Computed values

r2SCAN+SOC predicts that Ru4Pd4SbAs3 in P-43m has a formation energy of -0.18 eV/atom.
DFT (LDA) predicts that titanium orthosilicate (TiSiO$_4$) in No. 186 (remark: doubtful: it includes the strain energy of another functional's geometry) has a formation energy of -3.19 eV/atom.
DFT (r2SCAN) gives CsRb$_2$In$_9$ in No. 119 a formation energy of -0.26 eV/atom.
DFT (r2SCAN) predicts that Hf$_3$ZrTi$_4$As$_4$ in No. 38 has a formation energy of -1.03 eV/atom.